Calculated properties

| Crystal | Functional | Remark | Thermodynamic threshold energy at 0 K [eV] |
|---|---|---|---|
| gas-phase dissociative electron attachment e⁻ + WO2Me → W(O)Me + O⁻ | ωB97M-V//ωB97X-D3(BJ) | not checked against measurements | 5.85 |
| gas-phase dissociative electron attachment e⁻ + AlMeCl2 → AlMeCl + Cl⁻ | CCSD(T)//ωB97X-D3(BJ) | not checked against measurements | 1.59 |